first intermediate in the aqueous cleavage of the Si-Sn bond of SiF3-SnH3 (a cluster model of SiGeSn) by water, 3 further explicit waters, in pure water, associative path; at this point: adduct / ωB97M-V/SMD//B3LYP-D4 / WBI(Si–Sn_leaving) 0.89 / IAO net charge q(Si) of the central atom 1.61 e / leaving-tin IAO charge 0.41 e / Si-O Wiberg bond order (new bond) 0.39